zinc-blende gallium phosphide, on the lattice of AlP by DFT-PBE => mean electron mass 0.19 electron masses [experimental value: unstrained GaP (zincblende, F-43m): electron mass = 0.34 m_e]
CdPb₃Se₄ (R3̄m) by DFT-PBE => mean electron mass 0.13 electron masses
HfO₄Sn (Cmmm) by DFT-PBE => mean electron mass 0.34 electron masses
zinc-blende indium phosphide (F4̄3m), -1.2% uniaxial strain along [110] by DFT-PBEsol => mean electron mass 0.05 electron masses [experimental value: unstrained InP (F-43m): electron mass = 0.08 m_e (300 K)]
zinc-blende BeSe (F-43m) by DFT-PBEsol => mean electron mass 0.34 electron masses
lithium cyanamide (I4/mmm), at 6 GPa by rSCAN => mean electron mass 0.68 electron masses
cubic perovskite CsF₃Hg, at 10 GPa by DFT-PBEsol => mean electron mass 0.32 electron masses
cubic strontium fluoride (Fm3̄m), +1.5% biaxial strain in the (110) plane, other dimensions held by vdW-DF-cx => mean electron mass 0.51 electron masses